formula, theory, remark, log10 of the compensating charge density in e/cm³
"4H-SiC, doped with 10^17.55 cm⁻³ Al, grown at 1500 °C with anion share 0.8", HSE06 defect energies in mass action, an upper limit, 12
"as-grown Ge:Ga (Ga concentration 10^19.95 cm⁻³, growth at 600 °C)", VASP (PBEsol with hybrid band edges), an upper limit, 12
"niobium-doped WS2 with a dopant concentration of 10^20.3 cm⁻³, grown at 1100 °C and anion share 0.87", our DFT code (r2SCAN), an upper limit, 12
"niobium-doped WSe2 with a dopant concentration of 10^20.6 cm⁻³, grown at 1100 °C and anion share 0.7", HSE06 defect energies with mass action, an upper limit, 12
"sodium-doped SnSe with a dopant concentration of 10^18.64 cm⁻³, grown at 283 °C and anion share 1", our DFT code (r2SCAN), an upper limit, 12